Computed values

formula, space group, functional, result
IrAl₂, Immm, r2SCAN-L, cell volume per atom 14.1 A^3/atom
VTaNbC3, P-3m1, PET-OMat-S (machine-learned potential), lowest zone-center optical phonon frequency (negative if imaginary) 68.85 cm-1
NiPt₃Co₄, C222, DFT-PBEsol, cell volume per atom 12.4 A^3/atom
Cs2AuBr, R3m, DFT-PBEsol, cell volume per atom 45.4 A^3/atom